DFT results

We ran DFT-PBEsol on tetragonal YNbO4 and found that its onset of strong absorption (10 per μm) is 4.269 eV, its reflectance at 589 nm is 16.90 %, its refractive index at 589 nm is 2.396, its extinction coefficient at 589 nm is 0.000, its refractive index at 193 nm is 2.607 and its extinction coefficient at 193 nm is 1.002.
When SnGeO2 [Pc] (+0.5% biaxial strain in the (010) plane) is calculated with DFT-HSE06, the onset of strong absorption (10 per μm) is 3.654 eV, the reflectance at 589 nm is 18.57 %, the refractive index at 589 nm is 2.514, the extinction coefficient at 589 nm is 0.000, the refractive index at 193 nm is 1.758 and the extinction coefficient at 193 nm is 1.291.
When monoclinic LiP3O8 [#12] is calculated with SCAN+rVV10 (remark: doubtful: it relaxed to a cell whose proportions differ from the given one's by over 8%), the onset of strong absorption (10 per μm) is 7.224 eV, the reflectance at 589 nm is 6.353 %, the refractive index at 589 nm is 1.674, the extinction coefficient at 589 nm is 0.000, the refractive index at 193 nm is 1.902 and the extinction coefficient at 193 nm is 0.065.
We ran DFT-PBEsol on monoclinic BaZrSnO5 [#15] and found that its onset of strong absorption (10 per μm) is 3.663 eV, its reflectance at 589 nm is 14.03 %, its refractive index at 589 nm is 2.198, its extinction coefficient at 589 nm is 0.000, its refractive index at 193 nm is 1.870 and its extinction coefficient at 193 nm is 0.837.